DFT (LDA) predicts that CoNbSe₄ (No. 187) (remark: doubtful: it includes the strain energy of another functional's geometry) has a formation energy of -0.6 eV/atom.

SevenNet-l3i5 (machine-learned potential) predicts that K₅CuSe₃ (No. 189) (remark: without LO-TO splitting) has a highest zone-center phonon frequency of 179 cm-1.

DFT-PBE gives Ga₂AlBN₄ (No. 6) (remark: doubtful) a hole mass (harmonic mean over directions) of 0.561 m_e.

PET-OMAD-S (machine-learned potential) gives Ti₃VSi₄ (No. 6) (remark: without LO-TO splitting) a highest zone-center phonon frequency of 470 cm-1.